{"compound": "BaRu2O6", "space_group": "F222", "method": "r2SCAN+rVV10", "volume [Å³ per atom]": 13.5}
{"compound": "LiCoSe2", "space_group": "P-3m1", "method": "r2SCAN+rVV10", "volume [Å³ per atom]": 16.3}